Computed values

## In0.375Ga0.625P0.3125Sb0.6875/Cd0.5Mg0.5Se0.6875Te0.3125 heterostructure, pseudomorphic on InAs(110)
HSE06+SOC results
remark: this method failed a lab check: barrier for electrons
CBO (second layer − the first layer): 0.227 eV

## In0.25Ga0.75P0.375Sb0.625/AlP1−xSbx (x = 0.5625) heterostructure, pseudomorphic on InP(001)
HSE06+SOC results
CBO (second layer − the first layer): 0.081 eV
calculated energy gap of the first layer: 0.811 eV

## In0.3125Al0.6875As0.3125P0.6875/Al0.5Ga0.5As0.9375P0.0625 heterostructure, pseudomorphic on GaAs(001)
HSE06+SOC results
CBO (second layer − the first layer): 0.234 eV

## Si1−xGex (x = 0.78125)/Si1−xSnx (x = 0.09375) heterostructure, pseudomorphic on Si0.5Ge0.5(001)
HSE06+SOC results
remark: the electron barrier from the first layer into the second missed its lab check
CBO (second layer − the first layer): -0.344 eV